First-principles data

Formula  Space group  System  Theory  Calculated band gap Eg [eV]
Ca₄N₂HCl  No. 166  on the lattice of Sr4N2HCl  GW (G₀W₀@r2SCAN)  3.29
SiTe₂  No. 140  at 1.5 GPa  hybrid DFT (HSE06)  0.00
ScTlS₂O₈  No. 164  -  DD-RSH-CAM  8.58
In3GaPAs3  Cm  -2% biaxial strain in the (001) plane  DFT (r2SCAN)  0.33